Computed values

At the DFT (PBEsol) level, the band of the Si-O stretch of OH bonded to Si (mixed with the bend of OH bonded to Si; the highest in wavenumber of 3 such; one mode per cell) at the reacting site after the step O-SiHCl2* + H2O → O-SiHCl(OH)* + HCl (earlier: SiHCl3 binds at O-H and loses Cl as HCl) on amorphous SiO2 slab bearing 4.1 OH per square nanometer of surface (cell area 1.5 nm²) (remark: not checked against measurements; one small patch, and a learned potential made the glass; the product may have lower forms) shows an absolute IR intensity A per cell (E-field perpendicular to the surface) of 11 km/mol.